DFT results

compound & symmetry & case & theory & remark & result \\
\hline
YZrTe & P4/nmm, tetragonal & in the unit cell of ScZrTe & r²SCAN+SOC & - & DOS within ~0.2 eV of E$_F$ 0.498 states/eV per atom \\
CaSnTi$_2$O$_6$ & Amm2, orthorhombic & - & LDA & - & lowest zone-centre optic mode frequency (negative when imaginary) 95.54 cm⁻¹ \\
ordered Cs$_{1.5}$Rb$_{0.5}$PdTeSe & P1, triclinic & - & PET-OMAD-S+D3(BJ) (machine-learned potential) & - & formation enthalpy -0.84 eV/atom \\
ordered In$_{0.5}$Al$_{0.5}$P$_{0.5}$As$_{0.5}$ & R3m, rhombohedral & under biaxial strain of +2% in the (0001) plane & GLLB-SC & - & calculated electronic band gap 1.96 eV \\
Rb$_2$Li$_2$ThO$_4$ & C2/m, monoclinic & under biaxial strain of +1.5% in the (010) plane & r²SCAN+D3(BJ)-ATM & - & lowest zone-centre optic mode frequency (negative when imaginary) 43.01 cm⁻¹; average high-frequency dielectric constant 3.199; orientationally averaged refractive index in the long-wavelength limit 1.788 \\
FeB-type titanium monosilicide & - & under biaxial strain of -0.5% in the (001) plane & BEEF-vdW & - & V/N 14.7 Å³/atom \\
TaW$_3$Ru$_2$ & Cmmm, orthorhombic & - & PBEsol & - & formation enthalpy 0.06 eV/atom \\
Co2In3 & P-3m1 & - & AM05+SOC & - & net magnetization 0.16 μB/atom \\
AgSn2 & Fm-3m & +1.6% biaxial strain in the (111) plane & PET-OMAD-S (machine-learned potential) & without LO-TO splitting & top zone-centre optical mode 128 cm⁻¹ \\
LuSc$_4$ & I4/mmm, tetragonal & - & r2SCAN & - & bulk elastic modulus 49 GPa \\
Cs$_2$PbCl$_2$At$_2$ & I4/mmm, tetragonal & pressurized to 1.5 GPa & LDA & - & V/N 38.4 Å³/atom \\
HBr phase III & Cmc21 & at 1 GPa & SCAN0 & - & calculated electronic band gap 6.98 eV \\